Simulation summary

## rhombohedral Sb in R-3m, -2.4% biaxial strain in the (0001) plane
PBEsol results
a-axis lattice constant: 4.221 angstrom
c: 11.35 angstrom
mass density: 6.928 g/cc
average nearest-neighbor distance: 2.913 angstrom
shortest Sb–neighbor distance in the first coordination shell: 2.913 angstrom
longest Sb–neighbour distance in the first coordination sphere: 3.274 angstrom
lab value: unstrained Sb (A7, alpha-arsenic type, R-3m): a = 4.3, c = 11.252 Å; unstrained Sb (R-3m): density 6.7 g/cm³ (cast)